HSE06 hybrid DFT gives Pt-doped 2H-MoS<sub>2</sub> monolayer (free-standing) with Pt replacing Mo and a neighbouring adsorbed H atom (remark: such sites, shapes and spins missed their lab check) a d(Pt–S) to the nearest neighbour at q = 0 of 2.31 angstrom, a net Bader charge of Pt in the 0 charge state of 0.21 e, a d(H–S) to the nearest neighbour at q = 0 of 1.35 angstrom, a Δz of H above the outermost atomic plane (q = 0) of 1.14 angstrom, a net Bader charge of H in the 0 charge state of 0.00 e and a total spin moment, charge state -1 of 0.0 Bohr magnetons.